DFT results

TASK predicts that near-interfacial O_i defect in an a-La2O3/a-SiO2 stack (depth 4.8 Å in amorphous SiO2 measured from interface 2, bonds to 1 O and 1 Si in the 0 charge state and to 2 Si in the -2 state) (remark: one site in one model; shallow levels aren't counted; includes a wider rearrangement of the stack; the defect moves or rebonds away from this site; its depth differs with its charge) has a stable charge state across the a-La2O3 band gap of -2 e.
HSE06 predicts that an O vacancy with added F near the interface of amorphous La2O3 on amorphous HfO2 (0.5 Å into the amorphous HfO2 from interface 1) (remark: one site in one model; shallow levels aren't counted) has a stable charge state across the a-La2O3 band gap of 1 e.